Calculated properties

Calculations on tetragonal WHf₄N₄ (space group No. 87) (+3.6% (100) biaxial strain, out-of-plane dimension fixed) with DFT-LDA yield a computed energy band gap of 0.00 eV.

With HSE, we obtain for rhombohedral Al₅Ga₂P₇ (space group No. 160) (ε = +2% along [112̄0], all other strain components zero) a computed energy band gap of 2.15 eV.

Calculations on orthorhombic ordered Sn₀.₇₅Ge₀.₂₅O₂ (space group No. 47) ((010)-plane biaxial strain: -0.5%) with DFT-LDA yield a computed energy band gap of 0.65 eV.

With r2SCAN+D3(BJ), we obtain for hexagonal Sb2Te (space group P-3m1) (-3% uniaxial strain along [11-20]) a computed energy band gap of 0.00 eV.